{"compound": "4H-SiC(0001), with one OH on each top Si atom", "system": "recoil ejection of H from the surface, kick along the outward normal to the H atom, which has 1 H-O bond to the surface and is outermost, 0.98 nm² cell at 0 K", "method": "r²SCAN", "interatomic distance in the H–O bond to the surface before momentum transfer [Å]": 0.97, "initial Bader charge of the H recoil atom [e]": 0.67, "mean Bader charge on the bonded O neighbors before the kick [e]": -1.47}